DFT results

When Al3P2As [C222, No. 21] (under 1.5 GPa pressure) is calculated with LDA+SOC, the computed electronic band gap is 1.15 eV.
We ran HSE06 on Hf3CP2 [Immm, No. 71] and found that its computed electronic band gap is 0.00 eV.
We ran TASK on In2Ga3P3As2 [R3m] (+1.5% biaxial strain in the (11-20) plane) and found that its computed electronic band gap is 0.90 eV.
We ran HSE06 on ilmenite-type zinc metatitanate [R-3, No. 148] (-1.2% biaxial strain parallel to (0001)) and found that its computed electronic band gap is 4.77 eV. As measured, unstrained ZnTiO3 (R-3) has a band gap of 3.1 eV.